Calculated properties

MACE-MPA-0 (machine-learned potential) gives NbNiGe in No. 129 an arithmetic mean of the Voigt and Reuss shear moduli of 66.67 GPa, a Young's modulus (Voigt–Reuss–Hill average) of 178.1 GPa, an elastic tensor component C11 of 231.0 GPa, an elastic tensor component C12 of 182.8 GPa, an elastic tensor component C13 of 131.8 GPa and an elastic tensor component C33 of 269.2 GPa.
PET-MAD-S 1.6+D3(BJ) (machine-learned potential) predicts that C8H6Br2N2 in Pca21 has an arithmetic mean of the Voigt and Reuss shear moduli of 4.48 GPa, a Young's modulus (Voigt–Reuss–Hill average) of 11.55 GPa and a Poisson's ratio νH in the Hill approximation of 0.288.
MACE-MPA-0 (machine-learned potential) gives Ba₂In₆Cd in No. 164 an arithmetic mean of the Voigt and Reuss shear moduli of 15.19 GPa, a Young's modulus (Voigt–Reuss–Hill average) of 39.06 GPa, an elastic tensor component C11 of 47.33 GPa, an elastic tensor component C12 of 19.57 GPa, an elastic tensor component C13 of 21.65 GPa and an elastic tensor component C33 of 54.26 GPa.
Stillinger-Weber (force field) gives ZnHg4S2Se3 in Imm2 an arithmetic mean of the Voigt and Reuss shear moduli of 22.05 GPa, a Young's modulus (Voigt–Reuss–Hill average) of 58.98 GPa, a Poisson's ratio νH in the Hill approximation of 0.337, a longitudinal sound speed in the polycrystalline material of 3.454 km s⁻¹, an aggregate shear-wave velocity VS of 1.711 km s⁻¹ and an elastic Debye temperature θD of 193.6 K.
SevenNet-l3i5 (machine-learned potential) predicts that Cd₆Co in No. 148 has an arithmetic mean of the Voigt and Reuss shear moduli of 4.26 GPa, a Young's modulus (Voigt–Reuss–Hill average) of 12.51 GPa, an elastic tensor component C11 of 69.03 GPa, an elastic tensor component C12 of 62.47 GPa, an elastic tensor component C13 of 56.37 GPa and an elastic tensor component C33 of 73.61 GPa.
SevenNet-0 (machine-learned potential) predicts that Sc₆In₂ON in No. 123 has an arithmetic mean of the Voigt and Reuss shear moduli of 42.07 GPa, a Young's modulus (Voigt–Reuss–Hill average) of 109.3 GPa, an elastic tensor component C11 of 178.5 GPa, an elastic tensor component C12 of 48.31 GPa, an elastic tensor component C13 of 50.86 GPa and an elastic tensor component C33 of 160.9 GPa.
HISS gives KUF₆ in No. 148 an arithmetic mean of the Voigt and Reuss shear moduli of 5.03 GPa, a Young's modulus (Voigt–Reuss–Hill average) of 12.98 GPa, an elastic tensor component C11 of 26.57 GPa, an elastic tensor component C12 of 13.61 GPa, an elastic tensor component C13 of 2.98 GPa and an elastic tensor component C33 of 12.27 GPa.
PET-MAD-S 1.6 (machine-learned potential) predicts that CuHg₂InS₄ in No. 8 has an arithmetic mean of the Voigt and Reuss shear moduli of 17.69 GPa, a Young's modulus (Voigt–Reuss–Hill average) of 48.17 GPa, a Poisson's ratio νH in the Hill approximation of 0.362, a longitudinal sound speed in the polycrystalline material of 3.615 km s⁻¹, an aggregate shear-wave velocity VS of 1.682 km s⁻¹ and an elastic Debye temperature θD of 196.9 K.
PET-OMat-S (machine-learned potential) gives RuGe in No. 191 (cell parameters taken from FeGe) an arithmetic mean of the Voigt and Reuss shear moduli of 61.18 GPa, a Young's modulus (Voigt–Reuss–Hill average) of 173.1 GPa, an elastic tensor component C11 of 488.6 GPa, an elastic tensor component C12 of 424.7 GPa, an elastic tensor component C13 of 220.8 GPa and an elastic tensor component C33 of 417.4 GPa.
PBEsol predicts that MgZn₂F₆ in No. 162 has an arithmetic mean of the Voigt and Reuss shear moduli of 41.64 GPa, a Young's modulus (Voigt–Reuss–Hill average) of 109.8 GPa, an elastic tensor component C11 of 162.3 GPa, an elastic tensor component C12 of 83.59 GPa and an elastic tensor component C13 of 78.21 GPa.
SevenNet-0+D3(BJ) (machine-learned potential) gives C₇H₇IO₄ in No. 2 (remark: doubtful: it relaxed to a cell whose proportions differ from the given one's by over 8%) an arithmetic mean of the Voigt and Reuss shear moduli of 3.31 GPa, a Young's modulus (Voigt–Reuss–Hill average) of 8.87 GPa and a Poisson's ratio νH in the Hill approximation of 0.342.
PET-OMAD-S (machine-learned potential) gives Cu₂HgSiSeTe₃ in No. 1 an arithmetic mean of the Voigt and Reuss shear moduli of 15.59 GPa, a Young's modulus (Voigt–Reuss–Hill average) of 42.15 GPa, a Poisson's ratio νH in the Hill approximation of 0.351, a longitudinal sound speed in the polycrystalline material of 3.250 km s⁻¹, an aggregate shear-wave velocity VS of 1.555 km s⁻¹ and an elastic Debye temperature θD of 175.0 K.
MACE-MPA-0 (machine-learned potential) predicts that Sc₄IrCoPd₂ in No. 166 has an arithmetic mean of the Voigt and Reuss shear moduli of 43.67 GPa, a Young's modulus (Voigt–Reuss–Hill average) of 117.0 GPa, an elastic tensor component C11 of 181.8 GPa, an elastic tensor component C12 of 95.00 GPa, an elastic tensor component C13 of 89.05 GPa and an elastic tensor component C33 of 187.4 GPa.
MACE-MPA-0 (machine-learned potential) gives FeIr₄Zn₂Sn in No. 123 (remark: doubtful: it relaxed to a cell whose proportions differ from the given one's by over 8%) an arithmetic mean of the Voigt and Reuss shear moduli of 51.74 GPa, a Young's modulus (Voigt–Reuss–Hill average) of 143.8 GPa, an elastic tensor component C11 of 321.9 GPa, an elastic tensor component C12 of 129.7 GPa, an elastic tensor component C13 of 212.5 GPa and an elastic tensor component C33 of 214.4 GPa.
PET-MAD-S 1.6 (machine-learned potential) gives InSbS₂ in No. 12 an arithmetic mean of the Voigt and Reuss shear moduli of 15.34 GPa, a Young's modulus (Voigt–Reuss–Hill average) of 40.22 GPa, a Poisson's ratio νH in the Hill approximation of 0.311, a longitudinal sound speed in the polycrystalline material of 3.469 km s⁻¹, an aggregate shear-wave velocity VS of 1.817 km s⁻¹ and an elastic Debye temperature θD of 202.0 K.
SevenNet-l3i5 (machine-learned potential) gives RbTmSe₂ in No. 166 an arithmetic mean of the Voigt and Reuss shear moduli of 20.63 GPa, a Young's modulus (Voigt–Reuss–Hill average) of 51.80 GPa, an elastic tensor component C11 of 67.89 GPa, an elastic tensor component C12 of 19.51 GPa, an elastic tensor component C13 of 20.34 GPa and an elastic tensor component C33 of 61.70 GPa.